Calculated properties

compound & space group & system & method & result \\
\hline
Au$_{3}$AgZn$_{4}$ & R-3m, No. 166 & at a pressure of 20 GPa & MACE-MPA-0 (machine-learned potential) & volume 14 Å³/atom \\
Rb$_{2}$SnMg$_{2}$Te$_{4}$ & C2/m, No. 12 & - & MS1 & computed band gap 1.3 eV \\
CsRb$_{2}$InBrCl$_{3}$ & Pm, No. 6 & - & GGA-PBEsol & electron effective mass 0.67 m_e \\
ordered Mg$_{0.6}$Zn$_{0.4}$O & R-3m, No. 166 & at a pressure of 2 GPa & r2SCAN meta-GGA & mean lattice thermal conductivity at 300 K 12.05 W/(m K); lattice thermal conductivity across the c axis at 300 K 14.11 W/(m K); lattice thermal conductivity along the c axis at 300 K 7.947 W/(m K); mean lattice thermal conductivity at 300 K with a single isotope of each element 12.46 W/(m K) \\
Sr$_{3}$VAsO$_{8}$ & R3m, No. 160 & - & r2SCAN meta-GGA & volume 14 Å³/atom \\
AgCu$_{2}$PS$_{4}$ & Pmn2$_{1}$, No. 31 & +0.8% strain applied along the [010] axis & HSE06 hybrid DFT & computed smallest direct gap 2.585 eV \\
YRu$_{2}$AsSi & I4mm, No. 107 & - & MACE-MPA-0 (machine-learned potential) & bulk modulus 132 GPa \\
CsScTe$_{2}$ & R-3m, No. 166 & - & SevenNet-l3i5 (machine-learned potential) & formation energy -1.3 eV/atom \\